Calculated properties

When La2Mn3Ir3Ge4 in P2/m (+1.5% biaxial strain in the (001) plane) is calculated with r2SCAN meta-GGA, the net spin moment is 0.76 μB/atom.